Task: estimate the ωB97M-V/SMD//B3LYP-D4 with no outer waters result for [Pb(H₂O)₆]²⁺ + C₆H₄O₂²⁻ = [Pb(C₆H₄O₂)(H₂O)₂] + 4 H₂O (aqueous) (ligand, in any protonation state: catecholate) (remark: this method missed its lab check; the method's mean absolute error on like measurements is 8.1 log units).
Answer: log₁₀ K_bind (25 °C) 30.4 and standard Gibbs free energy change for the reaction at 25 °C -173.6 kJ/mol

Task: estimate the r2SCAN+rVV10//rev-vdW-DF2 result for the reaction 5 Nb(CH3)3Cl2(g) + 3 SiCl4(g) + 37/2 H2(g) → Nb5Si3(s) + 15 CH4(g) + 22 HCl(g) (remark: this method missed its lab check, putting depositions too far uphill).
Answer: ΔE_elec of reaction -2.27 eV, reaction free energy at 200 °C with each gas at 1 bar -7.07 eV, reaction free energy at 300 °C with each gas at 1 bar -8.33 eV and reaction free energy at 400 °C with each gas at 1 bar -9.51 eV

Q: What does r2SCAN give for Ru on Ga's site in wurtzite GaN (P63mc) (in its lowest form at each charge) (remark: not checked against measurements)?
A: The charge-state +1 relaxation volume, Fermi level pinned to the valence band edge is 3.2 Å³, the defect relaxation volume in charge state +1 at EF = E_CBM is 8.9 Å³, the dE_f/dε_∥ ((001) biaxial strain, tension positive, charge state +1, EF = E_VBM) is -102 meV/% and the strain derivative of the defect formation energy under uniaxial tension along [100], charge state +1, Fermi level at the VBM is -34 meV/%.

Task: estimate the HSE06 (relaxed in HSE06) result for hydrogen interstitial in a-InGaZnO₄ (N = 168 atoms, sample 7, EF − E_CBM = 0, with respect to ½H₂) (remark: a learned potential made the glass; the activation energy is too high, to judge by measurements).
Answer: formation plus migration energy for long-range diffusion, from the lowest-energy site, charge state +1 0.25 eV